DFT results

The neutral Hf vacancy (VHf) in HfZr$_3$NbN$_5$ (I4mm, No. 107) (50 atoms per supercell) was studied in HSE06 (remark: doubtful: the cells may differ in a second way, such as a distortion that only some of them made, so their differences needn't come from the stated change), where its average DOS within approximately ±0.4 eV of the Fermi level equals 0.268 states/eV per atom. Within r2SCAN, a BaPd$_4$Ge$_4$(001) slab (I4/m, No. 87) (7.2-Å-thick slab) is found to have an electron work function of 4.10 eV. Within r²SCAN+rVV10, ZrNiIr (Imma, No. 74) is found to have an average DOS within approximately ±0.4 eV of the Fermi level of 0.944 states/eV per atom. beta-Nb$_2$C was studied in r²SCAN+SOC, where its average DOS within approximately ±0.4 eV of the Fermi level equals 0.438 states/eV per atom.